Formula; Space group; Case; Functional; Result
TiGeSe; No. 129; -; r2SCAN; "mass per unit volume 6.46 g cm⁻³; energy relative to competing phases 51 meV per atom; cohesion energy 4.55 eV atom⁻¹; density of states at the Fermi energy 0.24 per eV per atom"
BaCu3Se3; No. 63; -; r2SCAN; ΔHf -0.8 eV atom⁻¹
CaRuSi3; No. 107; treated as non-magnetic; r2SCAN; ΔHf -0.5 eV atom⁻¹
SiO2: α-quartz with 1 N added and 2 O removed, in charge state +1, structure 8e3ef9; -; -; r2SCAN; total energy change from the initial state -1.56 eV
ZrPt(100) surface; No. 51; -; r2SCAN+rVV10; vacuum work function 4.0 eV
B19 WIr(101) surface; -; -; PBE; surface energy per unit area 3.2 J m-2
Si: silicon with 3 Cu added and 1 Si removed, in charge state +1, structure 41f2bc; -; -; PBEsol; total energy change from the initial state -0.31 eV
Ba2PtAg(101) surface; No. 11; -; r2SCAN; surface energy per unit area 0.5 J m-2